Computed values

r²SCAN predicts that neutral V$_{\mathrm{Si}}$ (site 4 of 7) in ordered Sn$_{0.2}$Ge$_{0.1}$Si$_{0.7}$ [Imm2] (30-atom supercell, elemental reference states) has a defect formation energy of 2.08 eV.